Simulation summary

r2SCAN+rVV10 predicts that the reaction O-WCl4* + H2O2 → O-WCl3(OOH)* + HCl (co-reactant's ligand exchange; following O-H* + WCl5 → O-WCl4* + HCl; the grafted W is bonded to one O and one OH of the surface) on α-cristobalite SiO₂(101) with 4.9 Q3 silanols (single Si-OH) per nm² (1.63 nm² surface cell) (remark: the saddle may be that of another motion) has a change in activation energy on including ZPE, with the adsorbed state as the initial state of -0.14 eV and a ZPE correction to the transition state energy, referenced to the separated reactants of -0.09 eV.
r2SCAN+rVV10 gives the reaction O-Sn(OMe)3* + H2O → O-Sn(OH)(OMe)2* + MeOH (co-reactant's ligand exchange; following O-H* + Sn(OMe)4 → O-Sn(OMe)3* + MeOH; the grafted Sn is bonded to one O and one OH of the surface) on hydroxylated wurtzite ZnO(0001), OH_br density = 5.6 nm⁻² (br = bridging) (1.08 nm² surface cell) (remark: the polar slab has an unscreened field) a change in activation energy on including ZPE, with the adsorbed state as the initial state of -0.13 eV, a ZPE correction to the transition state energy, referenced to the separated reactants of 0.00 eV, a ZPE correction to the adsorption energy of the unreacted adsorbed state of 0.13 eV and a difference in zero-point energy between the separated products and the separated reactants (products minus reactants) of 0.05 eV.